Computed values

| Crystal | Symmetry | Functional | Result |
|---|---|---|---|
| scandium nickel antimonide Sc<sub>6</sub>Ni<sub>2</sub>Sb | Immm | r²SCAN | spontaneous magnetization 0.045 T; spin polarization of the density of states at the Fermi level 23 % |
| Mn-Co-Ni compound Mn<sub>2</sub>CoNi<sub>9</sub> | P4/mmm | r²SCAN | spontaneous magnetization 1.39 T; spin polarization of the density of states at the Fermi level -57 % |
| lanthanum iron oxide La<sub>3</sub>FeO<sub>6</sub> | Cmc2<sub>1</sub> | r²SCAN+U | spontaneous magnetization 0.37 T |
| CeVOTe<sub>2</sub> | C2/m | r²SCAN | spontaneous magnetization 0.32 T; spin polarization of the density of states at the Fermi level 87 % |
| Li<sub>4</sub>MnBr<sub>6</sub>F | F-43m | r²SCAN+U+rVV10 | spontaneous magnetization 0.15 T; spin polarization of the density of states at the Fermi level 100 % |
| LaCo2Zn | Pmma | r²SCAN | spontaneous magnetization 0.49 T; spin polarization of the density of states at the Fermi level 7 % |
| CaGd<sub>4</sub>ON<sub>4</sub> | I4/m | r²SCAN | spontaneous magnetization 2.15 T |
| Ti11Co4Pd9 | Cmmm | r²SCAN | spontaneous magnetization 0.075 T; spin polarization of the density of states at the Fermi level 6 % |
| cesium iron selenide Cs<sub>2</sub>FeSe<sub>2</sub> | Ibam | r²SCAN+rVV10 | spontaneous magnetization 0.27 T |
| LaFe3 | R-3m | r²SCAN | spontaneous magnetization 1.18 T; spin polarization of the density of states at the Fermi level -49 % |
| GdFe(CN)<sub>6</sub>·4H<sub>2</sub>O | Cmcm | r²SCAN+rVV10 | spontaneous magnetization 0.22 T |
| Ta-Fe-Al compound TaFe<sub>4</sub>Al | F-43m | r²SCAN | spontaneous magnetization 1.16 T; spin polarization of the density of states at the Fermi level 19 % |
| sodium barium molybdenum fluoride NaBaMoF<sub>6</sub> | P312 | r²SCAN+U | spontaneous magnetization 0.22 T |
| silver lead plutonium bromide Ag<sub>2</sub>PbPuBr<sub>8</sub> | P-1 | r²SCAN+rVV10 | spontaneous magnetization 0.12 T |
| VPt5P | P4/mmm | r²SCAN | spontaneous magnetization 0.23 T; spin polarization of the density of states at the Fermi level 73 % |
| Ba-Sr-Ca compound BaSr<sub>3</sub>Ca<sub>2</sub> | Cmcm | r²SCAN | spontaneous magnetization 0.048 T; spin polarization of the density of states at the Fermi level 23 % |